Q: What does r²SCAN+D3(BJ) give for C₆F₄S₄ in P2₁/c?
A: The mean distance from the F site to its first shell of neighbours is 1.328 Å.

Task: estimate the PBEsol result for Ba₄SiF₄ in C2/m.
Answer: mean distance from the F site to its first shell of neighbours 2.796 Å

Task: estimate the r²SCAN+D3(BJ) result for C₃F₃BrN₂S₃ in P2₁/m.
Answer: mean distance from the F site to its first shell of neighbours 1.333 Å